With r2SCAN, we obtain for ZnO (P63mc) with Be on 6.25% of the Zn sites (2.6×10²¹ cm⁻³) (periodic array of neutral dopants, at the undoped r2SCAN lattice, no spin-orbit coupling) (remark: not checked against measurements) a v_doped/v_undoped (conduction band velocity, supercell folding corrected, at the filling level for one electron per dopant) of 0.96, a spectral weight of the unfolded conduction band at the level corresponding to one electron per dopant of 95 %, a proportion of conduction-band wavefunction weight on Be sites at E_F assuming one electron per dopant of 1.1 % and a pre-doping CB weight on the replaced atom at E_F for 1 e⁻ per dopant of 2.6 %.
Calculations on tetragonal (P42/nmc) ZrO2 with Sn on 3.12% of the cation sites and uncompensated vacancies on 1.56% of the O sites (stress-free, one quasi-random Zr31SnO63 cell) with LDA (remark: the same calculation in r2SCAN+rVV10 missed its lab check) yield an average clamped static dielectric constant of 39.6, a minimum principal static dielectric constant (clamped, constant strain) of 21.5, an intermediate principal low-frequency dielectric constant at constant strain, ionic plus electronic of 47.9 and a largest eigenvalue of the static dielectric tensor at fixed strain of 49.4.